DFT results

Task: estimate the harmonic transition-state theory on RPBE//rev-vdW-DF2 result for the surface reaction MoO2Br2_ads → MoO2Br_ads + Br_ads on Mo(110) with 23.2 × 10¹⁴ cm⁻² of preadsorbed B (slab cell with a surface area of 1.12 nm²) (remark: may be too fast, as any rise to the separated fragments isn't counted).
Answer: log10 of the reactive uptake coefficient per gas-surface collision at T = 300 °C -11.6